r²SCAN run on CdSb (Pbca), (001)-oriented surface, 13.1 Å thick finished: ionisation energy = 4.6 eV
LDA run on 1T-SnSe2, sheet, N = 4 layers finished: ionisation energy = 6.1 eV